* amorphous In-Ga-Zn oxide (In:Ga:Zn = 1:3:2), metal atom (of those within 4 Å) whose 1s level changes most at an O vacancy (charge +2): r2SCAN ΔSCF (remark: not checked against measurements; a learned potential made the glass; some sites include a lasting rearrangement of the glass) scatter (1σ) of the core-level Ga 2p binding-energy shift (over 14 sites where that is Ga) 0.21 eV, scatter (1σ) of the core-level In 3d binding-energy shift (over 6 sites where that is In) 0.44 eV, scatter (1σ) of the core-level Zn 2p binding-energy shift (over 13 sites where that is Zn) 0.53 eV
* amorphous InGaZnO_x (In/Ga/Zn molar ratio 2/1/3), nearest metal to an H on metal at an O vacancy holding one H (charge -1; with two electrons trapped on metals): LAK ΔSCF on r2SCAN geometries (remark: not checked against measurements; a learned potential made the glass; most sites may ionize in a larger cell; some sites aren't minima in HSE06; some sites include a lasting rearrangement of the glass; most sites are probably less stable than at charge +1) scatter (1σ) of the core-level Ga 2p binding-energy shift (over 4 sites where that is Ga) 0.20 eV, scatter (1σ) of the core-level In 3d binding-energy shift (over 8 sites where that is In) 0.40 eV, scatter (1σ) of the core-level Zn 2p binding-energy shift (over 11 sites where that is Zn) 0.27 eV
* amorphous In-Ga-Zn oxide (In:Ga:Zn = 2:1:1), metal with a share of the trapped electrons at an O vacancy holding one H (charge -1; with two electrons trapped on metals): r2SCAN ΔSCF (remark: not checked against measurements; a learned potential made the glass; most sites may ionize in a larger cell; some sites aren't minima in HSE06; some sites include a lasting rearrangement of the glass; most sites are probably less stable than at charge +1) scatter (1σ) of the core-level Ga 2p binding-energy shift (over 21 sites where that is Ga) 0.24 eV, scatter (1σ) of the core-level In 3d binding-energy shift (over 33 sites where that is In) 0.20 eV, scatter (1σ) of the core-level Zn 2p binding-energy shift (over 5 sites where that is Zn) 0.25 eV
* a-InGaZnO4 (low density, 5.24 g/cc), nearest metal to an H on metal at an O vacancy holding one H (charge -1; with two electrons trapped on metals): r2SCAN ΔSCF (remark: not checked against measurements; a learned potential made the glass; some sites may ionize in a larger cell; some sites include a lasting rearrangement of the glass; most sites are probably less stable than at charge +1) scatter (1σ) of the core-level Ga 2p binding-energy shift (over 16 sites where that is Ga) 0.27 eV
* amorphous InGaZnO_x (In/Ga/Zn molar ratio 3/1/1), nearest metal to an H on metal at an O vacancy holding one H (charge -1; with two electrons trapped on metals): LAK ΔSCF on r2SCAN geometries (remark: not checked against measurements; a learned potential made the glass; most sites may ionize in a larger cell; some sites include a lasting rearrangement of the glass; most sites are probably less stable than at charge +1) scatter (1σ) of the core-level Ga 2p binding-energy shift (over 5 sites where that is Ga) 0.25 eV, scatter (1σ) of the core-level In 3d binding-energy shift (over 11 sites where that is In) 0.20 eV
* amorphous In-Ga-Zn oxide (In:Ga:Zn = 2:1:2), metal atom (of those within 4 Å) whose 1s level changes most at an O vacancy (charge +2): r2SCAN ΔSCF (remark: not checked against measurements; a learned potential made the glass; some sites include a lasting rearrangement of the glass) scatter (1σ) of the core-level Ga 2p binding-energy shift (over 4 sites where that is Ga) 0.18 eV, scatter (1σ) of the core-level In 3d binding-energy shift (over 15 sites where that is In) 0.25 eV, scatter (1σ) of the core-level Zn 2p binding-energy shift (over 12 sites where that is Zn) 0.54 eV